Simulation summary

niobium selenide (Nb3Se4) (space group P63/m, No. 176), Pd_Nb defect, 1 out of 12 | r2SCAN (remark: doubtful: it includes the strain energy of another functional's geometry) | substitution energy: 1.80 eV